DFT-r2SCAN predicts that tetragonal Sc2MgGaN (P4/mmm) has an elastic shear modulus of 92.1 GPa, a Young's modulus of elasticity of 216 GPa, a Poisson ratio of 0.17, a mass per unit volume of 4.07 g cm⁻³, a bulk modulus of 109 GPa and a universal anisotropy index A^U of 0.06. DFT-r2SCAN gives orthorhombic Ga5Al (Cmmm) a worst-axis resistivity scaling figure of merit ρ_0 × λ of 6.69 ×10⁻¹⁶ Ω m².